* GeSiCSn in Cm, #8: r²SCAN lattice constant a 16.32 Å, cell length b 3.657 Å, cell length c 7.562 Å, ρ_calc 5.249 g cm⁻³, ⟨d_NN⟩ 2.134 Å, lattice angle β of the conventional cell 103.3 deg
* InAlAsSb in R3m: GGA-PBE lattice constant a 4.392 Å, cell length c 21.40 Å, ρ_calc 4.716 g cm⁻³, ⟨d_NN⟩ 2.583 Å, separation of the closest pair of atoms 2.477 Å
* InGaAl2O6 in R3, Zn substituting for Al (site 2 of 2), 1 in 8: GGA-PBE lattice constant a 5.106 Å, cell length c 13.61 Å, ⟨d⟩ from the doped site to its 6 NNs 2.096 Å, lattice volume change on a per-atom basis 1.161 %
* MoSeTe in Pmn2₁, #31: PBE+D3(BJ) lattice constant a 3.367 Å, cell length b 6.140 Å, cell length c 12.72 Å, ρ_calc 7.643 g cm⁻³, ⟨d_NN⟩ 2.602 Å, average layer spacing d_avg 6.358 Å
* ordered Ta₀.₅Nb₀.₅P in Cm, #8: GGA-PBEsol lattice constant a 11.77 Å, cell length b 3.310 Å, cell length c 6.637 Å, ρ_calc 8.990 g cm⁻³, ⟨d_NN⟩ 2.515 Å, lattice angle β of the conventional cell 106.4 deg
* SnPb₂CGe₂ in P3m1, #156: GGA-PBE lattice constant a 4.241 Å, cell length c 10.61 Å
* ScGe2InTe5 in P3m1: rev-vdW-DF2 lattice constant a 4.138 Å, cell length c 17.69 Å
* GeSi2 in Cm, Ga substituting for Ge (site 3 of 4), 1 in 12: GGA-PBE lattice constant a 10.95 Å, cell length b 3.883 Å, cell length c 13.13 Å, ⟨d⟩ from the doped site to its 4 NNs 2.444 Å, lattice volume change on a per-atom basis 0.057 %
* δ-MoN in P6₃mc, #186, oxygen incorporated on the nitrogen sublattice (ON) (site 2 of 2), 12.5% O: GGA-PBE lattice constant a 5.734 Å, cell length c 5.717 Å, ⟨d⟩ from the doped site to its 6 NNs 2.240 Å, lattice volume change on a per-atom basis 0.341 %
* HfNb₂VC₄ in R3m, #160: GGA-PBE lattice constant a 3.152 Å, cell length c 30.71 Å
* ScZnInO₄ in R3m, #160, gallium incorporated on the zinc sublattice (GaZn), 1 in 4: r²SCAN lattice constant a 3.419 Å, cell length c 26.55 Å, ⟨d⟩ from the doped site to its 4 NNs 1.913 Å, lattice volume change on a per-atom basis 0.796 %
* Ru₄IrCu₃Al₆ in Amm2, #38: r²SCAN lattice constant a 3.014 Å, cell length b 4.124 Å, cell length c 29.57 Å